Calculated properties

We ran the study of doping limits (r2SCAN+rVV10, against HSE06's band edges) on Cd4 S3 Te1 (R3m) and found that its n-type doping limit below the conduction-band bottom is -0.53 eV, its p-type doping limit above the valence-band top is -0.72 eV and its lower doping limit is -0.72 eV. When Ga4 Hg1 P4 Se1 (R3m) is calculated with the study of doping limits (r2SCAN, against HSE06's band edges), the n-type doping limit below the conduction-band bottom is 0.64 eV, the p-type doping limit above the valence-band top is 0.54 eV and the higher doping limit is 0.64 eV. When As2 Ga2 Sr1 (P2/m) is calculated with the study of doping limits (r2SCAN, against HSE06's band edges), the n-type doping limit below the conduction-band bottom is 0.09 eV, the p-type doping limit above the valence-band top is -1.02 eV and the lower doping limit is -1.02 eV. When olivine-type Mg2SiSe4 is calculated with the study of doping limits (r2SCAN+rVV10, against HSE06's band edges), the n-type doping limit below the conduction-band bottom is 0.82 eV and the p-type doping limit above the valence-band top is -0.05 eV. We ran the study of doping limits (r2SCAN, against HSE06's band edges) on hexagonal perovskite Ba5Nb4O15 and found that its n-type doping limit below the conduction-band bottom is -0.07 eV and its p-type doping limit above the valence-band top is 1.41 eV. When Ba5Bi2O2 (P4/mmm) is calculated with the study of doping limits (r2SCAN+rVV10, against HSE06's band edges), the n-type doping limit below the conduction-band bottom is -0.99 eV. We ran the study of doping limits (r2SCAN, against HSE06's band edges) on Mg1 O2 Zn1 (P3m1) and found that its n-type doping limit below the conduction-band bottom is -1.18 eV, its p-type doping limit above the valence-band top is 0.32 eV and its lower doping limit is -1.18 eV. We ran the study of doping limits (r2SCAN, against HSE06's band edges) on In6 O12 W1 (R-3) and found that its n-type doping limit below the conduction-band bottom is 0.02 eV and its p-type doping limit above the valence-band top is 2.08 eV.